compound, space group, system, theory, remark, theoretical smallest direct gap [eV], measured
CdTe, -, -, TPSS, -, 0.818, band gap = 1.45 eV (298 K)
InSSbTe₂, "Pm, No. 6", with the lattice vectors of BiSbSTe₂, DFT (r2SCAN), -, 0.833, -
ordered CdSe₀.₅S₀.₅, "P4̄m2, No. 115", "(001) biaxial strain, ε = +0.75%", HSEsol, -, 1.557, -
ordered Sn₀.₂₅Ge₀.₂₅Si₀.₅O₂, "Immm, No. 71", -, hybrid DFT (HSE06), -, 4.420, -
GeO₈PbSi₂, "C2, No. 5", -, HSE06@PBE, -, 3.728, -
O₃SrTi, "P6₃/mmc, No. 194", -, RPBE, -, 1.855, "O3SrTi (cubic perovskite, Pm-3m): smallest direct gap = 3.75 eV (Γ-Γ)"
MgO₆Zn₅, "P3m1, No. 156", -, DFT (PBEsol), -, 0.953, -
SnCdTe2, R3m, +4.5% shear strain between [1-100] and [11-20], HSE06@PBE, "doubtful: the step to a band edge, which was taken from another method's bands, may not hold here", 0.470, -
GeSiO4, P21, -, revPBE+D3(BJ), -, 4.289, -
ordered CdSe₀.₇₅Te₀.₂₅, "Cm, No. 8", "+3.38% shear, axes [010] and [100]", SCAN, -, 0.666, -
B₄GaP₅, "Cm, No. 8", -, DFT (PBEsol), -, 0.495, -
SnHfSi2O8, Pmmm, -, hybrid DFT (HSE06), -, 3.463, -